First-principles data

bare Mo(110) versus amorphous SiO2 with 4.1 OH per nm², initial uptake of bis(tert-butylimido)bis(dimethylamido)molybdenum after the inhibitor (dimethylamino)trimethylsilane (100 Pa; a full layer wherever it stays), precursor at 10 Pa by transition-state theory on optB88-vdW//r2SCAN+rVV10 (no better than guessing on published processes) (remark: r2SCAN+rVV10 missed its lab check on sticking probabilities; first steps on ideal surfaces, not a film's selectivity; one patch of a glass that a learned potential made; the slab has a lower form; this approach missed its lab check on selectivity; uptake on Mo(110) may be too low; uptake on SiO2 is rough) → lg of the substrate-to-substrate uptake rate ratio, Mo(110) divided by SiO$_2$, T = 150 °C 12.4, lg of the substrate-to-substrate uptake rate ratio, Mo(110) divided by SiO$_2$, T = 250 °C 9.8